Computed values

| Crystal | Case | Functional | Remark | Result |
|---|---|---|---|---|
| reaction Zr(MeCp)(CH3)* → Zr(MeCp)* + CH3* on Al-terminated D023-ZrAl3(110) | - | optB88-vdW//rev-vdW-DF2 | this method puts whole depositions too far uphill | reaction energy with each species adsorbed separately -0.14 eV |
| reaction Ir(CH2CHCHCH2)(Cp)* → Ir(CH2CHCHCH2)* + (Cp)* on Ir(100) | - | RPBE//rev-vdW-DF2 | this method puts whole depositions too far uphill | reaction energy with each species adsorbed separately -3.63 eV |
| α-cristobalite SiO2(101) at a hydroxyl coverage of 4.9 nm⁻² (one OH per silanol Si) | reaction O-Y(C5H5)2* + H2O → O-Y(C5H5)(OH)* + CpH (co-reactant's ligand exchange; following O-H* + YCp3 → O-Y(C5H5)2* + CpH; the grafted Y is bonded to one O and one OH of the surface), 1.63 nm² cell | r2SCAN+rVV10 | not checked against measurements | energy of reaction ΔE_r (reactants and products both separated) 0.83 eV; overall reaction energy at the most favourable site found (isolated reactants → isolated products) 0.00 eV; reaction energy ΔE from non-interacting reactants to adsorbed products, desorption not included -0.34 eV; energy cost of releasing the product molecule from the surface into the gas phase 1.17 eV |
| reaction Ru(chd)(CO)3* + O* → Ru(cyclo[CH2CHCHCHCHCH])(CO)3* + OH* on Ru(10-15) | chd: 1,3-cyclohexadiene | r2SCAN+rVV10//rev-vdW-DF2 | this method puts whole depositions too far uphill; an adsorbate's ring lies on the surface, and has nearly left its metal | reaction energy with each species adsorbed separately -0.52 eV |
| vitreous Ga2O3 | reaction Ga-O + HCl → Ga-Cl + H-O of one molecule with one Ga-O bond, lowest found in a search over such bonds | rev-vdW-DF2 on r2SCAN+rVV10 geometries | the same calculation in r2SCAN+rVV10 missed its lab check on reaction energies; a learned potential made the glass; the search is unsure in glasses with a metal; the attacked bond doesn't fully break | reaction energy ΔE referenced to the isolated molecule and the bare glass, negative if favorable -1.36 eV |
| the reaction SiH4* + Br* → SiH3* + HBr* on Mo/Si-terminated tetragonal MoSi2(110) | - | r2SCAN+rVV10//rev-vdW-DF2 | not checked against measurements | reaction energy with each species adsorbed separately 1.40 eV |
| decomposition of CH3CH(CH3)NCH2* into CH3CH(CH3)NCH* and H* over Ni/Si-terminated NiSi(010) (lattice constants ordered b < a < c) | - | optB88-vdW//rev-vdW-DF2 | not checked against measurements | reaction energy with each species adsorbed separately 0.19 eV |
| the reaction Mo(C6H6)* → Mo* + C6H6* on Mo(321) precovered with 16.2 O per nm² | 1.11 nm² cell | optB88-vdW//rev-vdW-DF2 | this method puts whole depositions too far uphill; an adsorbed state may be short-lived | reaction energy with each species adsorbed separately 1.79 eV |
| dissociation of surface-bound cyclo[C(CHCH3)CHCHCHCH] into cyclo[C(CHCH2)CHCHCHCH]* and H* on NiAl(100) terminated by Al | - | rev-vdW-DF2 | not checked against measurements | reaction energy with each species adsorbed separately -0.37 eV |
| vitreous HfO2 | reaction Hf-O + H2S → Hf-SH + H-O of one molecule with one Hf-O bond, lowest found in a search over such bonds | r2SCAN on r2SCAN+rVV10 geometries | the same calculation in r2SCAN+rVV10 missed its lab check on reaction energies; a learned potential made the glass; the search is unsure in glasses with a metal; the attacked bond doesn't fully break | reaction energy ΔE referenced to the isolated molecule and the bare glass, negative if favorable 0.53 eV |
| *Hf(NH2)Br3 → *Hf(NH2)Br2 + *Br on the Hf/N-terminated HfN(100) facet | - | optB88-vdW//rev-vdW-DF2 | this method puts whole depositions too far uphill | reaction energy with each species adsorbed separately 0.68 eV |
| the reaction Al(CH3CH(CH2)CH3)3I* → Al(CH3CH(CH2)CH3)2I* + CH3CH(CH2)CH3* on Al/Cu-terminated θ-CuAl2(101) | - | RPBE//rev-vdW-DF2 | this method puts whole depositions too far uphill | reaction energy with each species adsorbed separately -0.64 eV |
| dissociation of Al(Me-amd)Cl* into AlCl* and Me-amd* on Al/Ru-terminated RuAl(110) | Me-amd: N,N'-dimethylacetamidinate | RPBE//rev-vdW-DF2 | this method puts whole depositions too far uphill | reaction energy with each species adsorbed separately -0.01 eV |
| reaction AlCpCl* → AlCl* + (Cp)* on Al/Cu-terminated η2-CuAl(001) (axes b < c < a) | - | optB88-vdW//rev-vdW-DF2 | this method puts whole depositions too far uphill | reaction energy with each species adsorbed separately -0.36 eV |
| the reaction CH3OH* → CH3* + OH* on Rh(111) precovered with 1.9 (Cp) per nm² | 1.57 nm² cell | r2SCAN+rVV10//rev-vdW-DF2 | not checked against measurements; the slab's lower magnetic state isn't used | reaction energy with each species adsorbed separately -0.38 eV |
| AlN(10-10) fully covered by OH on the top Al sites and H on the top N sites, one per site | reaction O-H* + Ti(NMe2)4 → O-Ti(NMe2)3* + HNMe2 (first ligand exchange), 0.93 nm² cell | r2SCAN+rVV10 | not checked against measurements; other bonds change too | E_rxn (separated products vs. separated reactants) -1.42 eV; product-complex energy relative to the separated reactants (products adsorbed, not yet desorbed) -1.48 eV; E_des (product) 0.06 eV |
| clean AlAs(001) with the c(4×4)β reconstruction | reaction Ga(C2H5)3(g) → Ga(C2H5)2* + C2H5* (dissociative adsorption) at the two atoms of one dimer (bare As and bare As), the dimer is the middle one of its block, 1.28 nm² cell | HSE06-D3(BJ)//r2SCAN+rVV10 | not checked against measurements; other bonds change too | reaction energy with the separated reactants as the zero of energy, to the product -0.43 eV |
| amorphous ZnSnO3 | reaction Zn-O + HCl → Zn-Cl + H-O of one molecule with one Zn-O bond, at one 2.01 Å bond picked for a low transition state, with the attacked Zn bonded to 4 O, and the leaving O to 2 Sn and 1 Zn at angles of 98° and 132° to the bond | rev-vdW-DF2 on r2SCAN+rVV10 geometries | the same calculation in r2SCAN+rVV10 missed its lab check on reaction energies; a learned potential made the glass; other bonds change too; the search is unsure in glasses with a metal; the molecule falls apart with no barrier; includes a lasting rearrangement of the glass | reaction energy ΔE referenced to the isolated molecule and the bare glass, negative if favorable 0.43 eV |
| the reaction Al(EtCp)Cl2* → AlCl2* + (EtCp)* on Al-terminated Ni2Al3(10-11) | - | rev-vdW-DF2 | this method puts whole depositions too far uphill | reaction energy with each species adsorbed separately -0.31 eV |
| dissociation of cyclo[C(CH3)CH(SiI2)CHCHCH]* into cyclo[C(CH3)CH(SiI)CHCHCH]* and I* on Sc/Si-terminated ScSi(010) (c < a < b setting) | - | r2SCAN+rVV10//rev-vdW-DF2 | not checked against measurements; an adsorbate has partly split | reaction energy with each species adsorbed separately -0.15 eV |
| Ni(CH2CHCH2)* + O* → Ni(CH2CHCH)* + OH* step on the (111) surface of Ni | - | r2SCAN+rVV10//rev-vdW-DF2 | this method puts whole depositions too far uphill | reaction energy with each species adsorbed separately -0.14 eV |
| vitreous InGaZnO4 | reaction In-O + HCl → In-Cl + H-O of one molecule with one In-O bond, mean over 3 typical bonds | PBE0-D3(BJ) on r2SCAN+rVV10 geometries | the same calculation in r2SCAN+rVV10 missed its lab check on reaction energies; a learned potential made the glass; the search is unsure in glasses with a metal; at some sites the attacked bond doesn't fully break | reaction energy ΔE referenced to the isolated molecule and the bare glass, negative if favorable 0.88 eV |
| the reaction Co(EtCp)2* → Co(EtCp)* + (EtCp)* on Co/Si-terminated CoSi2(110) | - | r2SCAN+rVV10//rev-vdW-DF2 | this method puts whole depositions too far uphill | reaction energy with each species adsorbed separately -1.85 eV |
| CCHCH2CHCCH2CH2CO* dissociation to CCHCH2CHCCHCH2CO* + H* at the (111) surface of platinum | - | r2SCAN+rVV10//rev-vdW-DF2 | not checked against measurements | reaction energy with each species adsorbed separately -0.12 eV |
| BPSG (Si28B6P4O75 model, Si:B:P = 14:3:2) | reaction B-O + HBr → B-Br + H-O of one molecule with one B-O bond, at one 1.38 Å bond picked as typical, with the attacked B bonded to 3 O, and the leaving O to 1 B and 1 P at an angle of 142° to the bond | r2SCAN on r2SCAN+rVV10 geometries | the same calculation in r2SCAN+rVV10 missed its lab check on reaction energies; the glass is a bond-switching model | reaction energy ΔE referenced to the isolated molecule and the bare glass, negative if favorable 1.17 eV |
| Ge(100)-(2×1), with one H on each dimer atom | etch step (*Ge)2GeF2 + F(g) → (*Ge)GeF3 + *Ge• (F• breaking the Ge-Ge back bond; once the site has reacted with 1 HF), 1.28 nm² cell | RPBE//r2SCAN+rVV10 | not checked against measurements; its electronic state is in doubt | reaction energy with the separated reactants as the zero of energy -3.03 eV |
| dimerized Si(100)-(2×1) with one terminal Si-H bond per dimer atom | etch step (*Si)2(*SiH)SiH + H2O2(g) → (*Si)(*SiH)SiH(OH) + *Si(OH) (H2O2 breaking the Si-Si back bond; doped with As; As in place of a subsurface Si, two bonds from the site), 1.18 nm² cell | RPBE//r2SCAN+rVV10 | not checked against measurements; a state is metallic, and so sensitive to the k-mesh; for very heavy doping, and the dopant's effect is uncertain by about 0.1 eV; other bonds change too | product energy minus the sum of the isolated reactant energies -3.16 eV |
| vitreous Al2SiO5 | reaction Al-O + HCl → Al-Cl + H-O of one molecule with one Al-O bond, at one 1.92 Å bond picked for a low transition state, with the attacked Al bonded to 5 O, and the leaving O to 3 Al at angles of 124° and 127° to the bond | r2SCAN on r2SCAN+rVV10 geometries | the same calculation in r2SCAN+rVV10 missed its lab check on reaction energies; a learned potential made the glass; the search is unsure in glasses with a metal | reaction energy ΔE referenced to the isolated molecule and the bare glass, negative if favorable -0.68 eV |